DFT results

1. Si, Zr_Si center, neutral, Zr relaxed off the site, 1e20 defects/cm³, 300 K, relaxation-time approximation: r2SCAN + T-matrix and Boltzmann transport (remark: this method missed its lab check) phonon frequency at 50% thermal conductivity accumulation 1.2 THz, phonon MFP Λ at κ_cum/κL = 50% 2000 nm
2. ZnInGaO₄ (R3m, #160), substitutional Er impurity at the In site, ordered model, neutral, 1e20 defects/cm³, 300 K, relaxation-time approximation: PBEsol (partly with r2SCAN force constants) + T-matrix and Boltzmann transport (remark: the same calculation in r2SCAN missed its lab check; the real, disordered material conducts heat much less well) phonon frequency at 50% thermal conductivity accumulation 1.5 THz, phonon MFP Λ at κ_cum/κL = 50% 210 nm
3. cubic C (Fd3̄m), Ni_C center, charge -1, 3 unpaired electrons, no free-carrier scattering, 1e20 defects/cm³, 300 K, relaxation-time approximation: HSE06 (partly with r2SCAN force constants) + T-matrix and Boltzmann transport (remark: the same calculation in r2SCAN missed its lab check on dopants that give free carriers; leaves out scattering by the defect's spin or reorientation; from a small supercell, whose images affect the defect strongly) phonon frequency at 50% thermal conductivity accumulation 5.5 THz, phonon MFP Λ at κ_cum/κL = 50% 820 nm
4. 4H-SiC, Be_Si center, 4H polytype, hexagonal (h) Si site, charge -2, no free-carrier scattering, 1e20 defects/cm³, 300 K, relaxation-time approximation: HSE06 (partly with r2SCAN force constants) + T-matrix and Boltzmann transport (remark: the same calculation in r2SCAN missed its lab check on dopants that give free carriers; the defect's scattering is probably a little low; the change in the bonds probably reaches beyond the atoms calculated) phonon frequency at 50% thermal conductivity accumulation 4.3 THz, phonon MFP Λ at κ_cum/κL = 50% 1000 nm
5. BN (F-43m), Cr on B's site, charge +1, 2 unpaired electrons, no free-carrier scattering, 1e20 defects/cm³, 300 K, relaxation-time approximation: r2SCAN + T-matrix and Boltzmann transport (remark: this method missed its lab check on dopants that give free carriers; the defect's scattering is probably a little low; leaves out scattering by the defect's spin or reorientation) phonon frequency at 50% thermal conductivity accumulation 11 THz, phonon MFP Λ at κ_cum/κL = 50% 99 nm
6. ZnO, Ge_Zn center, charge +2, no free-carrier scattering, 1e20 defects/cm³, 300 K, relaxation-time approximation: PBEsol (partly with r2SCAN force constants) + T-matrix and Boltzmann transport (remark: the same calculation in r2SCAN missed its lab check on dopants that give free carriers; the defect's scattering is probably a little low) phonon frequency at 50% thermal conductivity accumulation 1.8 THz, phonon MFP Λ at κ_cum/κL = 50% 140 nm
7. AlN, 300 K, relaxation-time approximation: r2SCAN + Boltzmann transport (3- and 4-phonon and isotope scattering) phonon frequency at 10% thermal conductivity accumulation 1.7 THz, phonon frequency at 50% thermal conductivity accumulation 5.3 THz, phonon frequency at 90% thermal conductivity accumulation 11 THz
8. zinc-blende BAs, Si_As center, charge -1, no free-carrier scattering, 1e20 defects/cm³, 300 K, relaxation-time approximation: HSE06 (partly with r2SCAN force constants) + T-matrix and Boltzmann transport (remark: the same calculation in r2SCAN missed its lab check on dopants that give free carriers) phonon frequency at 50% thermal conductivity accumulation 3.9 THz, phonon MFP Λ at κ_cum/κL = 50% 400 nm